amorphous HfO2 with 6.7 OH per nm², then modified (added HCl: 5.0 per nm²), recoil ejection of HfCl3 from the surface, HfCl3 kicked as a unit along the outward surface normal, shared ligands included, bound by 4 Hf-O and 1 Cl-Hf bonds, Hf 1.85 Å below the topmost atom, 1.19 nm² supercell, T = 0 K; r²SCAN molecular dynamics (remark: not checked against measurements; a learned potential made the glass); outward kinetic energy left to the HfCl3(OH) once it has escaped (estimated after a recoil of 8.602 eV): 0.42 eV; outward kinetic energy left to the HfCl3(OH) once it has escaped (estimated after a recoil of 9.075 eV): 0.93 eV; outward kinetic energy left to the HfCl3(OH) once it has escaped (estimated after a recoil of 11.95 eV): 3.29 eV; outward kinetic energy left to the HfCl3(OH) once it has escaped (estimated after a recoil of 19.91 eV): 10.79 eV